First-principles data

Within r2SCAN+rVV10, the band of the bend of OH bonded to Si (mixed with the Si-O stretch of OH bonded to Si; motion of the slab's own bonds; the higher in wavenumber of 2 such; 4 modes per cell) at the reacting site before the step O-SiMe3* + BCl3 → O-BCl2* + SiMe3Cl (earlier: SiMe3(NMe2) binds at O-H and loses NMe2 as HNMe2) on α-cristobalite SiO2(101) with 4.9 single silanols per nm² (1.6 nm² cell) is found to have an assigned motion's contribution to the vibrational band of 55 %.